Computed values

* bare Cu(111), reaction Ru(EtCp)2 → Ru(EtCp)* + EtCp* (Ru(EtCp)2 = bis(ethylcyclopentadienyl)ruthenium) at a full inhibitor layer of butyltrihydroxysilane (bound by Si(nBu)(OH)3 → SiC4H11O3* + ½ H2; 5.4 per nm²), 1.48 nm² cell: rev-vdW-DF2//r2SCAN+rVV10 (remark: not checked against measurements; a surface atom is drawn up, over an unknown barrier; from a constrained structure, not a true saddle; the reference layer relaxed to a lower form) transition-state energy (relative to the separated reactants) 4.21 eV, activation barrier (from the adsorbed state) 4.65 eV
* a-HfO2 slab with 6.7 surface OH per nm², reaction GaCl3 → GaCl2* + Cl*, 1.19 nm² cell: r2SCAN+rVV10 (remark: one patch of a glass that a learned potential made) Ga-O distance at the transition state (a bond that the reaction forms) 1.91 Å, Cl-Hf distance at the transition state (a bond that the reaction forms) 2.73 Å, Ga-Cl distance at the transition state (a bond that the reaction breaks) 2.29 Å, lower bound on the transition state's imaginary frequency 57 cm-1
* a-SiO2 slab with 4.1 surface OH per nm², reaction Ru(tmm)(CO)3 → Ru(tmm)(CO)2* + CO (Ru(tmm)(CO)3 = tricarbonyl(trimethylenemethane)ruthenium) at a full inhibitor layer of octylphosphonic acid (bound by OctPO3H2 + OH* → PC8H18O3* + H2O; 4.1 per nm²), less one molecule per cell,, 1.45 nm² cell: optB88-vdW//r2SCAN+rVV10 (remark: not checked against measurements; one patch of a glass that a learned potential made; the reference layer relaxed to a lower form; the slab has a lower form) reaction energy (from the separated reactants to the adsorbed products) 1.45 eV
* clean ruthenium (0001) surface, bis(acetylacetonato)dicarbonylruthenium adsorbed on a full inhibitor layer of bis(dimethylamino)dimethylsilane (bound by SiMe2(NMe2)2 → SiC6H17N2* + ½ H2; 1.9 per nm²), 1.57 nm² cell: optB88-vdW//r2SCAN+rVV10 (remark: not checked against measurements) molecular adsorption energy (negative if bound) -0.97 eV
* bare TiN(100) slab, MoCl5 adsorbed on a full inhibitor layer of 1,3-diisopropylimidazol-2-ylidene (bound by IiPr → C9H15N2* + ½ H2; 1.7 per nm²), 1.78 nm² cell, gas at 10 Pa: transition-state theory on r2SCAN+rVV10 (remark: not checked against measurements; its electronic state is in doubt; with estimated vibrations) log10 of the equilibrium fractional coverage by the intact molecule, ignoring reactions (400 °C) 0.0
* clean tungsten (110) surface, HfCl4 adsorbed on a full inhibitor layer of acetone (bound by acetone → C3H5O* + ½ H2; 4.7 per nm²), less one molecule per cell,, 1.48 nm² cell: rev-vdW-DF2//r2SCAN+rVV10 (remark: not checked against measurements) molecular adsorption energy (negative if bound) -0.58 eV